| Formula | System | Theory | Remark | Result |
|---|---|---|---|---|
| neutral Ba atom interacting with a neutral Pt atom in vacuum | lowest electronic state found, relative to the separate atoms | scalar-relativistic ωB97M-V | not checked against measurements; lacks spin-orbit coupling, which matters here | two-body interaction energy at 2 Å separation -1.223 eV; two-body interaction energy at 2.2 Å separation -3.240 eV |
| neutral Be atom interacting with a neutral In atom in vacuum | lowest electronic state found, relative to the separate atoms | scalar-relativistic CCSD(T) | not checked against measurements | two-body interaction energy at 0.4 Å separation 794.1 eV; two-body interaction energy at 0.45 Å separation 583.7 eV; two-body interaction energy at 0.5 Å separation 442.2 eV; two-body interaction energy at 0.6 Å separation 267.5 eV; two-body interaction energy at 0.7 Å separation 161.6 eV; two-body interaction energy at 0.8 Å separation 98.94 eV |
| neutral Zn atom interacting with a neutral Sr atom in vacuum | lowest electronic state found, relative to the separate atoms | scalar-relativistic r²SCAN | not checked against measurements | two-body interaction energy at 1.2 Å separation 55.63 eV; two-body interaction energy at 1.3 Å separation 37.66 eV; two-body interaction energy at 1.4 Å separation 25.92 eV; two-body interaction energy at 1.5 Å separation 18.19 eV; two-body interaction energy at 1.6 Å separation 13.05 eV; two-body interaction energy at 1.8 Å separation 7.180 eV |
| neutral Al atom interacting with a neutral Os atom in vacuum | lowest electronic state found, relative to the separate atoms | scalar-relativistic r²SCAN | not checked against measurements | two-body interaction energy at 0.6 Å separation 780.2 eV; two-body interaction energy at 0.7 Å separation 459.7 eV; two-body interaction energy at 0.8 Å separation 283.6 eV |
| neutral Li atom interacting with a neutral Tc atom in vacuum | lowest electronic state found, relative to the separate atoms | scalar-relativistic Hartree-Fock | not checked against measurements | two-body interaction energy at 1.4 Å separation 7.170 eV; two-body interaction energy at 1.5 Å separation 5.408 eV; two-body interaction energy at 1.6 Å separation 4.120 eV; two-body interaction energy at 1.8 Å separation 2.470 eV; two-body interaction energy at 2 Å separation 1.498 eV; two-body interaction energy at 2.2 Å separation 0.910 eV |
| neutral Li atom interacting with a neutral Ta atom in vacuum | lowest electronic state found, relative to the separate atoms | scalar-relativistic ωB97M-V | not checked against measurements | two-body interaction energy at 0.125 Å separation 9209.0 eV; two-body interaction energy at 0.15 Å separation 6575.4 eV; two-body interaction energy at 0.2 Å separation 3636.2 eV; two-body interaction energy at 0.25 Å separation 2200.1 eV; two-body interaction energy at 0.3 Å separation 1431.9 eV; two-body interaction energy at 0.35 Å separation 978.8 eV |
| neutral Li atom interacting with a neutral Ba atom in vacuum | lowest electronic state found, relative to the separate atoms | scalar-relativistic LDA | not checked against measurements | two-body interaction energy at 2.4 Å separation 0.568 eV; two-body interaction energy at 2.6 Å separation 0.184 eV; two-body interaction energy at 2.8 Å separation -0.047 eV; two-body interaction energy at 3 Å separation -0.287 eV |
| neutral Si atom interacting with a neutral Ta atom in vacuum | lowest electronic state found, relative to the separate atoms | scalar-relativistic CCSD(T) | not checked against measurements | two-body interaction energy at 0.25 Å separation 9587.9 eV; two-body interaction energy at 0.3 Å separation 6084.6 eV; two-body interaction energy at 0.5 Å separation 1457.7 eV; two-body interaction energy at 0.6 Å separation 794.1 eV; two-body interaction energy at 0.7 Å separation 466.6 eV; two-body interaction energy at 0.8 Å separation 291.6 eV |
| neutral Zn atom interacting with a neutral In atom in vacuum | lowest electronic state found, relative to the separate atoms | scalar-relativistic CCSD(T) | not checked against measurements | two-body interaction energy at 0.8 Å separation 420.7 eV; two-body interaction energy at 0.9 Å separation 267.2 eV; two-body interaction energy at 1 Å separation 169.8 eV; two-body interaction energy at 1.1 Å separation 106.1 eV; two-body interaction energy at 1.2 Å separation 67.00 eV; two-body interaction energy at 1.3 Å separation 43.02 eV |
| neutral Si atom interacting with a neutral Fe atom in vacuum | lowest electronic state found, relative to the separate atoms | scalar-relativistic MP2 | not checked against measurements | two-body interaction energy at 1.1 Å separation 30.92 eV; two-body interaction energy at 2 Å separation -1.136 eV |
| neutral Co atom interacting with a neutral As atom in vacuum | lowest electronic state found, relative to the separate atoms | scalar-relativistic PBE0 | not checked against measurements | two-body interaction energy at 0.25 Å separation 9238.6 eV; two-body interaction energy at 0.3 Å separation 6041.9 eV; two-body interaction energy at 0.35 Å separation 4097.7 eV; two-body interaction energy at 0.4 Å separation 2763.2 eV; two-body interaction energy at 0.45 Å separation 1925.6 eV; two-body interaction energy at 0.5 Å separation 1388.6 eV |
| neutral Cr atom interacting with a neutral Xe atom in vacuum | lowest electronic state found, relative to the separate atoms | scalar-relativistic LDA | not checked against measurements | two-body interaction energy at 0.7 Å separation 645.3 eV; two-body interaction energy at 0.8 Å separation 404.3 eV; two-body interaction energy at 0.9 Å separation 263.4 eV; two-body interaction energy at 1 Å separation 173.0 eV; two-body interaction energy at 1.1 Å separation 113.0 eV; two-body interaction energy at 1.2 Å separation 76.06 eV |
| an isolated pair of neutral H and Kr atoms | lowest electronic state found, relative to the separate atoms | scalar-relativistic r²SCAN | not checked against measurements | two-body interaction energy at 1.2 Å separation 4.777 eV; two-body interaction energy at 1.3 Å separation 3.478 eV; two-body interaction energy at 1.4 Å separation 2.555 eV; two-body interaction energy at 1.5 Å separation 1.880 eV; two-body interaction energy at 1.6 Å separation 1.378 eV; two-body interaction energy at 1.8 Å separation 0.728 eV |
| neutral H atom interacting with a neutral Fe atom in vacuum | lowest electronic state found, relative to the separate atoms | scalar-relativistic MP2 | not checked against measurements; less sure, as one determinant describes the pair poorly | two-body interaction energy at 1.1 Å separation 0.596 eV; two-body interaction energy at 1.2 Å separation -0.617 eV; two-body interaction energy at 1.3 Å separation -1.320 eV |
| neutral N atom interacting with a neutral Na atom in vacuum | lowest electronic state found, relative to the separate atoms | scalar-relativistic CCSD(T) | not checked against measurements | two-body interaction energy at 1.3 Å separation 6.827 eV; two-body interaction energy at 1.4 Å separation 4.766 eV; two-body interaction energy at 1.5 Å separation 2.708 eV; two-body interaction energy at 1.6 Å separation 1.338 eV; two-body interaction energy at 1.8 Å separation -0.054 eV |
| neutral Ti atom interacting with a neutral La atom in vacuum | lowest electronic state found, relative to the separate atoms | scalar-relativistic CCSD(T) | not checked against measurements | two-body interaction energy at 0.4 Å separation 3741.7 eV; two-body interaction energy at 0.45 Å separation 2715.2 eV; two-body interaction energy at 0.5 Å separation 1969.5 eV; two-body interaction energy at 0.6 Å separation 1068.2 eV; two-body interaction energy at 0.7 Å separation 626.9 eV; two-body interaction energy at 0.8 Å separation 394.6 eV |
| neutral F atom interacting with a neutral V atom in vacuum | lowest electronic state found, relative to the separate atoms | scalar-relativistic MP2 | not checked against measurements | two-body interaction energy at 0.45 Å separation 649.3 eV; two-body interaction energy at 0.5 Å separation 466.1 eV; two-body interaction energy at 0.6 Å separation 243.4 eV; two-body interaction energy at 0.7 Å separation 133.4 eV; two-body interaction energy at 0.8 Å separation 77.02 eV; two-body interaction energy at 0.9 Å separation 45.76 eV |
| neutral Fe atom interacting with a neutral Os atom in vacuum | lowest electronic state found, relative to the separate atoms | scalar-relativistic LDA | not checked against measurements; lacks spin-orbit coupling, which matters here | two-body interaction energy at 1.6 Å separation -0.960 eV; two-body interaction energy at 1.8 Å separation -4.170 eV; two-body interaction energy at 2 Å separation -4.713 eV |
| neutral Sn atom interacting with a neutral La atom in vacuum | lowest electronic state found, relative to the separate atoms | scalar-relativistic LDA | not checked against measurements | two-body interaction energy at 2.4 Å separation -2.353 eV; two-body interaction energy at 2.6 Å separation -2.987 eV |
| neutral H atom interacting with a neutral Au atom in vacuum | lowest electronic state found, relative to the separate atoms | scalar-relativistic Hartree-Fock | not checked against measurements | two-body interaction energy at 1.3 Å separation -0.796 eV |
| neutral Ti atom interacting with a neutral Lu atom in vacuum | lowest electronic state found, relative to the separate atoms | scalar-relativistic MP2 | not checked against measurements; less sure, as one determinant describes the pair poorly | two-body interaction energy at 2 Å separation 0.427 eV |
| isolated neutral As–As atom pair | lowest electronic state found, relative to the separate atoms | scalar-relativistic LDA | not checked against measurements | two-body interaction energy at 0.25 Å separation 10997.5 eV; two-body interaction energy at 0.3 Å separation 7163.0 eV; two-body interaction energy at 0.35 Å separation 4745.3 eV; two-body interaction energy at 0.4 Å separation 3297.2 eV; two-body interaction energy at 0.45 Å separation 2362.7 eV; two-body interaction energy at 0.5 Å separation 1716.5 eV |
| neutral Mn atom interacting with a neutral Lu atom in vacuum | lowest electronic state found, relative to the separate atoms | scalar-relativistic r²SCAN | not checked against measurements | two-body interaction energy at 0.7 Å separation 638.8 eV; two-body interaction energy at 0.8 Å separation 354.4 eV; two-body interaction energy at 0.9 Å separation 201.1 eV; two-body interaction energy at 1 Å separation 117.3 eV; two-body interaction energy at 1.1 Å separation 69.61 eV; two-body interaction energy at 1.2 Å separation 41.46 eV |
| neutral P atom interacting with a neutral Ca atom in vacuum | lowest electronic state found, relative to the separate atoms | scalar-relativistic MP2 | not checked against measurements | two-body interaction energy at 1.6 Å separation 7.493 eV; two-body interaction energy at 1.8 Å separation 3.088 eV; two-body interaction energy at 2 Å separation 0.964 eV; two-body interaction energy at 2.2 Å separation -0.128 eV |
| neutral Co atom interacting with a neutral Cs atom in vacuum | lowest electronic state found, relative to the separate atoms | scalar-relativistic PBE0 | not checked against measurements | two-body interaction energy at 0.7 Å separation 687.2 eV; two-body interaction energy at 0.8 Å separation 415.7 eV; two-body interaction energy at 0.9 Å separation 250.3 eV; two-body interaction energy at 1 Å separation 152.1 eV; two-body interaction energy at 1.1 Å separation 94.19 eV; two-body interaction energy at 1.2 Å separation 59.23 eV |
| neutral Se atom interacting with a neutral Au atom in vacuum | lowest electronic state found, relative to the separate atoms | scalar-relativistic LDA | not checked against measurements | two-body interaction energy at 1.4 Å separation 29.84 eV; two-body interaction energy at 1.5 Å separation 17.08 eV; two-body interaction energy at 1.6 Å separation 8.917 eV; two-body interaction energy at 1.8 Å separation 0.464 eV; two-body interaction energy at 2 Å separation -2.648 eV; two-body interaction energy at 2.2 Å separation -3.471 eV |
| neutral Cd atom interacting with a neutral Te atom in vacuum | lowest electronic state found, relative to the separate atoms | scalar-relativistic Hartree-Fock | not checked against measurements | two-body interaction energy at 0.35 Å separation 9272.5 eV; two-body interaction energy at 0.4 Å separation 6452.8 eV; two-body interaction energy at 0.45 Å separation 4693.9 eV; two-body interaction energy at 0.5 Å separation 3498.0 eV; two-body interaction energy at 0.6 Å separation 1994.7 eV; two-body interaction energy at 0.7 Å separation 1161.7 eV |
| neutral C atom interacting with a neutral Pb atom in vacuum | lowest electronic state found, relative to the separate atoms | scalar-relativistic Hartree-Fock | not checked against measurements | two-body interaction energy at 0.5 Å separation 812.6 eV; two-body interaction energy at 0.6 Å separation 459.3 eV; two-body interaction energy at 0.7 Å separation 267.9 eV |
| neutral Sr atom interacting with a neutral Zr atom in vacuum | lowest electronic state found, relative to the separate atoms | scalar-relativistic CCSD(T) | not checked against measurements | two-body interaction energy at 0.3 Å separation 9497.0 eV; two-body interaction energy at 0.6 Å separation 1266.3 eV; two-body interaction energy at 0.7 Å separation 757.5 eV; two-body interaction energy at 0.8 Å separation 481.9 eV; two-body interaction energy at 0.9 Å separation 314.3 eV; two-body interaction energy at 1 Å separation 207.2 eV |
| an isolated pair of neutral K and Sb atoms | lowest electronic state found, relative to the separate atoms | scalar-relativistic LDA | not checked against measurements | two-body interaction energy at 1.2 Å separation 76.75 eV; two-body interaction energy at 1.3 Å separation 52.15 eV; two-body interaction energy at 1.4 Å separation 35.26 eV; two-body interaction energy at 1.5 Å separation 23.80 eV; two-body interaction energy at 1.6 Å separation 16.05 eV; two-body interaction energy at 1.8 Å separation 7.277 eV |
| neutral S atom interacting with a neutral Ar atom in vacuum | lowest electronic state found, relative to the separate atoms | scalar-relativistic r²SCAN | not checked against measurements | two-body interaction energy at 0.15 Å separation 10224.8 eV; two-body interaction energy at 0.2 Å separation 5875.0 eV; two-body interaction energy at 0.25 Å separation 3717.4 eV; two-body interaction energy at 0.3 Å separation 2558.8 eV; two-body interaction energy at 0.35 Å separation 1818.6 eV; two-body interaction energy at 0.4 Å separation 1289.4 eV |
| neutral Sn atom interacting with a neutral Cs atom in vacuum | lowest electronic state found, relative to the separate atoms | scalar-relativistic LDA | not checked against measurements | two-body interaction energy at 0.35 Å separation 9834.4 eV; two-body interaction energy at 0.4 Å separation 6888.2 eV; two-body interaction energy at 0.45 Å separation 4954.1 eV; two-body interaction energy at 0.5 Å separation 3654.3 eV; two-body interaction energy at 0.6 Å separation 2040.0 eV; two-body interaction energy at 0.7 Å separation 1208.2 eV |